Formula & Space group & Case & Method & Remark & E$_f$ [eV atom⁻¹] \\
\hline
HfTiTa$_2$Nb$_2$C$_6$ & P3m1, no. 156 & periodic 1/1 multilayer & DFT (PBE) & doubtful: it includes the strain energy of another functional's geometry & -0.78 \\
Pd$_3$CoSe$_2$Te$_2$ & P3m1, no. 156 & - & DFT (PBE) & - & -0.23 \\